First-principles data

Within WC, NiSnGe [F-43m] is found to have a density of states within about 0.2 eV of the Fermi level of 0.388 states/eV per atom and a mean Fermi velocity of 8.022 10⁵ m/s.

Within r²SCANh, ordered Cs₀.₅Na₀.₅YSe₂ [P6̄m2] is found to have a volume of 29 Å³/atom.

CaScPt₂Ga₂ [P3̄m1] (constrained to the SrScPt₂Ga₂ lattice) was studied in SCAN+rVV10, where its calculated band gap equals 0.0 eV.

Ti₃N₂O₃ [Cmcm] was studied in r²SCAN, where its energy of formation equals -2.6 eV/atom.